RPBE run on CaAuBi in F-43m, compare: mixture finished: DFT-RPBE band gap energy Eg = 0.00 eV
r2SCAN meta-GGA run on orthorhombic BiZr3N in Cmcm, orthorhombic finished: average volume per atom = 19.0 Å³/atom
r2SCAN meta-GGA run on hexagonal PbPdLa in P-62m, hexagonal finished: mass density = 10.01 g/cm3, energy above the convex hull of competing phases = -59 meV atom⁻¹, cohesive energy per atom = 4.48 eV per atom, N(EF) = 0.31 per eV per atom
r2SCAN+rVV10 run on monoclinic Bi8K2Se13 in C2/m, monoclinic finished: E_form = -0.61 eV per atom